Computed values

With transition-state theory on optB88-vdW//r2SCAN+rVV10 (no better than guessing on published processes), we obtain for the initial uptake of tetraisopropoxohafnium after the inhibitor butanethiol (100 Pa; a layer with a one-molecule gap in each cell wherever it stays) on pristine Cu(111) compared to a-SiO2 with a surface OH density of 4.1 per nm² (precursor at 10 Pa) (remark: r2SCAN+rVV10 missed its lab check on sticking probabilities; first steps on ideal surfaces, not a film's selectivity; one patch of a glass that a learned potential made; the slab has a lower form; this approach missed its lab check on selectivity; uptake on Cu(111) may be too high) a log10 of the uptake rate ratio of Cu(111) to SiO2 at 150 °C of -14.8 and a log10 of the uptake rate ratio of Cu(111) to SiO2 at 250 °C of -13.5.